| crystal | system | method | remark | iridium 4f7/2 electron binding energy below the Fermi level after calibration against a single experimental peak [eV] | iridium 4f7/2 core-electron binding energy shift (ΔCEBE) from the same level in the substrate [eV] |
|---|---|---|---|---|---|
| Ir(111), with a quarter layer of O in fcc hollows (2×2) | surface Ir atom (bonded to O and 9 Ir, and to O of the adsorbate; 1.1 Å below the adsorbate-free surface's top heavy atom) beside intact adsorbed RuO4, coverage 0.98 per nm² | PBEsol ΔSCF on r²SCAN+rVV10 geometries | its lab check passed, but had no case like this; a bond of the surface opens | 61.04 | 0.23 |